Simulation summary

At the r²SCAN+rVV10 level, a substrate-free HfO₂ film 6 cation layers thick, cut parallel to the (010) plane of the antipolar Pbca crystal (Miller indices referred to a 10.0 × 5.2 × 5.0 Å cell, clean surface) (remark: this method missed its lab check) shows a percent change in the distance between cation planes 1 and 2 with respect to the bulk (counting inward from each surface and averaging the two) of -4.2 %, a percent change in the distance between cation planes 2 and 3 with respect to the bulk (counting inward from each surface and averaging the two) of 0.5 % and a percent change in the distance between cation planes 3 and 4 with respect to the bulk (counting inward from each surface and averaging the two) of 0.2 %.

According to r²SCAN+rVV10, a freestanding ZrO₂ membrane with (110) faces and 6 cation layers, derived from the tetragonal P42/nmc polymorph (indices based on a 3.6 × 3.6 × 5.2 Å unit cell, Cl substituted for 1 O per 26 Å² on each face, 2 Cl per O removed) (remark: not checked against measurements; it may have no barrier to the lower form; only metastable) has an expansion (+) or contraction (−) of the 1–2 cation layer spacing relative to bulk (numbering starts at the face with the higher vacuum level) of -4.7 %, an expansion (+) or contraction (−) of the 2–3 cation layer spacing relative to bulk (numbering starts at the face with the higher vacuum level) of 2.7 %, an expansion (+) or contraction (−) of the 3–4 cation layer spacing relative to bulk (numbering starts at the face with the higher vacuum level) of -0.5 %, an expansion (+) or contraction (−) of the 4–5 cation layer spacing relative to bulk (numbering starts at the face with the higher vacuum level) of 2.4 % and an expansion (+) or contraction (−) of the 5–6 cation layer spacing relative to bulk (numbering starts at the face with the higher vacuum level) of -4.3 %.

At the r²SCAN+rVV10 level, a free-standing (001) film of 6 cation layers cut from non-polar orthorhombic (Pbcn) Hf0.5Zr0.5O2 (indexed on a 5.0 × 5.7 × 5.2 Å cell, Hf and Zr in alternate planes, with 2 H2O taken up on each face per 28 Å² cell) (remark: not checked against measurements) shows a percent change in the distance between cation planes 1 and 2 with respect to the bulk (counting inward from each surface and averaging the two) of 0.2 %, a percent change in the distance between cation planes 2 and 3 with respect to the bulk (counting inward from each surface and averaging the two) of -0.1 % and a percent change in the distance between cation planes 3 and 4 with respect to the bulk (counting inward from each surface and averaging the two) of 0.1 %.

At the r²SCAN+rVV10 level, a freestanding Al₂O₃ thin film with (010) surfaces and 12 cation layers derived from the bulk θ structure (C2/m) (Miller indices referred to a 11.8 × 2.9 × 5.6 Å cell, clean surface) (remark: this method missed its lab check) shows an expansion (+) or contraction (−) of the 1–2 cation layer spacing relative to bulk (numbering starts at the face with the higher vacuum level) of 15.0 %, an expansion (+) or contraction (−) of the 2–3 cation layer spacing relative to bulk (numbering starts at the face with the higher vacuum level) of -5.4 %, an expansion (+) or contraction (−) of the 3–4 cation layer spacing relative to bulk (numbering starts at the face with the higher vacuum level) of 3.5 %, an expansion (+) or contraction (−) of the 4–5 cation layer spacing relative to bulk (numbering starts at the face with the higher vacuum level) of -1.3 %, an expansion (+) or contraction (−) of the 5–6 cation layer spacing relative to bulk (numbering starts at the face with the higher vacuum level) of 0.8 % and an expansion (+) or contraction (−) of the 6–7 cation layer spacing relative to bulk (numbering starts at the face with the higher vacuum level) of -0.4 %.